First-principles data

According to r2SCAN+rVV10, a neutral Si atom on Ge's site in Cl-covered Ge(001)-2×1 (1.28 nm² cell) has a mean length of the Si atom's bonds to the host (in the top atomic layer) of 2.42 Å, a mean length of the Si atom's bonds to the host (in the second atomic layer) of 2.41 Å, a mean length of the Si atom's bonds to the host (in the third atomic layer (between the dimer rows)) of 2.42 Å, a mean length of the Si atom's bonds to the host (in the third atomic layer (under a dimer row)) of 2.40 Å, a mean length of the Si atom's bonds to the host (in the fourth atomic layer (between the dimer rows)) of 2.43 Å and a mean length of the Si atom's bonds to the host (in the fourth atomic layer (under a dimer row)) of 2.39 Å.